[RPBE] unsaturated bond on a Si atom bonded to three O atoms, close to the interface of SiO2 on Si(110), 4.3 Å into the amorphous SiO2 from interface 2, total charge 0, reaction: Si• + H2O → Si-OH + H (remark: one path at one site in one model; an end point may not be fully relaxed; the path dips below its end; not checked against measurements): ΔE_FS vs. DB⁰ + H2O(g) = 0.33 eV
[HISS] an In dangling bond (backed by two As and one O) near the interface of Al2O3 on In-terminated InAs(001), 0.7 Å into the InAs from interface 2, the lower cation-terminated (001) face of InAs against Al2O3, total charge 0, reaction: In• + H2O → In-OH + H (remark: one path at one site in one model; the released atom ends up bonded, not free; an end point may not be fully relaxed; the products have a lower arrangement; not checked against measurements): ΔE_FS vs. DB⁰ + H2O(g) = 1.83 eV